Computed values

Formula & Symmetry & Functional & Remark & Density of states at the Fermi level with spin-orbit coupling [per eV per atom] \\
\hline
Pr5Sn3 & I4/mcm & r2SCAN & 4f levels left out & 0.74 \\